Computed values

Calculations on SnZn₃Te₄ in P4/mmm with DFT (r2SCAN) yield an electronic density of states near the Fermi level (within about 0.2 eV) of 0.263 states/eV per atom.

With DFT (PBE), we obtain for vanadium(IV) sulfide (VS₂) in Imma an electronic density of states near the Fermi level (within about 0.2 eV) of 0.318 states/eV per atom, a spin polarization near E_F of 92.93 % and a maximum atom-resolved spin moment of 1.377 μB.

With DFT (LDA), we obtain for silicon tetrahydride (SiH₄) in Cmcm an electronic density of states near the Fermi level (within about 0.2 eV) of 0.124 states/eV per atom.

Calculations on TiTaS₄ in P6̄m2 (under an applied pressure of 0.5 GPa) with rev-vdW-DF2 yield an electronic density of states near the Fermi level (within about 0.2 eV) of 0.517 states/eV per atom.

With rev-vdW-DF2, we obtain for gallium monoselenide (GaSe) in P6₃/mmc (biaxially strained by +1% in the (112̄0) plane) an electronic density of states near the Fermi level (within about 0.2 eV) of 0.304 states/eV per atom, a strain energy of 1.932 meV atom⁻¹ and an average in-plane normal stress (+ tensile, − compressive) of 1.265 GPa.

With PW91, we obtain for Ba₂CuS₃ in P6̄ (cell parameters taken from Ba₂CuSe₃) an electronic density of states near the Fermi level (within about 0.2 eV) of 0.725 states/eV per atom, a spin polarization near E_F of -49.98 % and a maximum atom-resolved spin moment of 0.323 μB.

Calculations on A15 V₃Pb with SCAN yield an electronic density of states near the Fermi level (within about 0.2 eV) of 1.129 states/eV per atom.

With DFT (r2SCAN), we obtain for CeAg₂Ge₂ in I4/mmm (remark: doubtful) an electronic density of states near the Fermi level (within about 0.2 eV) of 0.307 states/eV per atom and a spin polarization near E_F of 27.72 %.

Calculations on SmRuSi in P4/nmm (biaxially strained by +0.8% in the (001) plane) with LDA (VWN) yield an electronic density of states near the Fermi level (within about 0.2 eV) of 4.436 states/eV per atom, a spin polarization near E_F of 92.02 % and a maximum atom-resolved spin moment of 5.637 μB.

With DFT (PBE), we obtain for PbSiGe2 in Pmm2 an electronic density of states near the Fermi level (within about 0.2 eV) of 0.073 states/eV per atom.

With DFT (LDA), we obtain for ordered InSb₀.₅As₀.₅ in P4mm (remark: doubtful) an electronic density of states near the Fermi level (within about 0.2 eV) of 0.184 states/eV per atom.

With PBE+D3, we obtain for MgAg₂In in Fm3̄m (under uniaxial strain of -4.5% in the [111] direction) (remark: doubtful: the k-mesh, or the interpolation on it, may be too coarse) an electronic density of states near the Fermi level (within about 0.2 eV) of 0.208 states/eV per atom and a mean Fermi velocity ⟨v_F⟩ of 13.84 10⁵ m/s.

Calculations on hafnium(IV) selenide (HfSe₂) in P3̄m1 (cell parameters taken from HfS₂) with DFT (r2SCAN) yield an electronic density of states near the Fermi level (within about 0.2 eV) of 0.048 states/eV per atom.

With DFT (PBEsol), we obtain for ordered Ge₀.₁₂₅Si₀.₈₇₅ in R3 an electronic density of states near the Fermi level (within about 0.2 eV) of 0.120 states/eV per atom.

With DFT (PBE), we obtain for HfTiN in Cmmm (biaxially strained by -1% in the (010) plane) an electronic density of states near the Fermi level (within about 0.2 eV) of 0.463 states/eV per atom, a strain energy of 3.835 meV atom⁻¹ and an average in-plane normal stress (+ tensile, − compressive) of -4.308 GPa.

With DFT (r2SCAN), we obtain for Fe₂PtNi in Cmmm an electronic density of states near the Fermi level (within about 0.2 eV) of 0.623 states/eV per atom, a mean Fermi velocity ⟨v_F⟩ of 4.671 10⁵ m/s, a spin polarization near E_F of -55.01 % and a maximum atom-resolved spin moment of 3.083 μB.